TASK gives C_O + F near the interface of amorphous Al$_{2}$O$_{3}$ on amorphous InGaZnO$_{4}$ (1.2 Å into the a-InGaZnO$_{4}$ from interface 1) (remark: one site in one model; one charge is only metastable; the glass itself may hold the carrier; a nearby site is lower; a lower state of another sort isn't counted; includes a wider rearrangement of the stack; the same calculation in HSE06 missed its lab check) a +4/+3 trap level above the valence band edge of amorphous InGaZnO$_{4}$ of -0.06 eV. RPBE gives the v$_{\mathrm{Zr}}$-C$_{\mathrm{i}}$ associate in Zr-Al compound ZrAl (Cmcm) (remark: not checked against measurements; only metastable, as the same atoms are lower as a pair) a relative formation energy of C (most stable site = 0) under extreme Zr-rich conditions, at which a native defect forms at no energy cost of 3.74 eV, a relative formation energy of C (most stable site = 0) under extreme Al-rich conditions, at which a native defect forms at no energy cost of 2.56 eV and a ΔE$_{f}$ relative to the most stable C site (midpoint chemical potentials) of 3.15 eV.